At the PW91 level, ZrHfCo4Si4 [P4/mmm] shows a density of electronic states g(E) within roughly 0.4 eV on either side of the Fermi level of 0.577 states/eV per atom. At the PBEsol+D3 level, the (100) surface of Na2MgCl4 [Pbam] (6.9 Å film) shows a theoretical energy band gap of 4.35 eV. At the HSE06 hybrid DFT level, AlGaN2 [R-3m] shows a theoretical energy band gap of 3.41 eV. According to r2SCAN meta-GGA, a (10-10)-oriented surface of 2H-SiC [P6_3mc] (H-passivated thin film, t = 13.3 Å) has an electron affinity (EA) of 2.12 eV. In the lab, the (110) surface of GaSb (F-43m) shows an ionisation energy of 4.79 eV (single crystal, (110) face, 1x1 surface). At the r2SCAN meta-GGA level, a (110)-oriented surface of GaSb (t_film = 8.8 Å) shows an ionization energy of 4.74 eV. According to revPBE, a neutral Au vacancy (V_Au) in NiAs-type SnAu (32-site supercell) (remark: doubtful) has a density of electronic states g(E) within roughly 0.4 eV on either side of the Fermi level of 0.379 states/eV per atom. According to HSE06@PBE, a (100)-oriented surface of SnGeSi4 [Imm2] (H-passivated thin film, t = 4.0 Å) has an ionization energy of 5.17 eV. At the DFT-LDA level, a neutral Sn vacancy (V_Sn) (4-fold site) in Sn2Si3C2Ge3 [Cm] (30-site supercell) shows a greatest distance moved by any host atom of 0.606 Å. At the r2SCAN meta-GGA level, a neutral N vacancy (V_N) (site 5 of 6) in AlSc2Y3N6 [P3m1] (36-site supercell) shows a mean outward displacement of first-shell atoms from the defect site of 0.095 Å and a greatest distance moved by any host atom of 0.120 Å. At the HSE06@PBE level, a (010)-oriented surface of ZrHfO4 [Pmmn] (t_film = 3.6 Å) shows an electron affinity (EA) of 1.87 eV. At the GGA-PBEsol level, Ga2IrLi [I4/mmm] (+1.5% biaxial strain in the (001) plane) shows a density of electronic states g(E) within roughly 0.4 eV on either side of the Fermi level of 0.384 states/eV per atom. According to r2SCAN meta-GGA, Si4Ge3C [P-43m] has a mass per unit volume of 3.944 g/cm³, an average nearest-neighbour interatomic distance of 2.152 Å, a length of lattice vector a of 5.243 Å, an average nearest-neighbor distance around C (CN = 4) of 2.024 Å and an average nearest-neighbor distance around Ge (CN = 4) of 2.363 Å. According to GGA-PBEsol, a (001)-oriented surface of marcasite FeTe2 [Pnnm] (t_film = 3.9 Å) (remark: doubtful) has a WF of 4.55 eV. According to PET-OMAD-S (machine-learned potential), Sn3Ge6SeS5Te3 [P31m] has a Hill shear modulus of 22.06 GPa, a VRH-averaged elastic modulus E of 56.14 GPa, an ω_max(Γ) of the simulation cell of 230.0 cm⁻¹, an E_mix (ref. SnGe2Se2Te and SnGe2S2Te, both P3m1) of -1.008 meV per atom, a VRH Poisson's ratio of 0.273 and a longitudinal wave velocity of the polycrystalline aggregate of 3.558 km s⁻¹. According to RPBE, a (10-10)-oriented surface of CaCsBr3 [P6_3/mmc] (t_film = 20.0 Å) has an ionization energy of 5.98 eV. At the MACE-MPA-0 (machine-learned potential) level, Sn4S3Se3Te2 [Pm] (remark: doubtful: it relaxed to a cell whose proportions differ from the given one's by over 8%) shows a heat of formation of -0.30 eV/atom.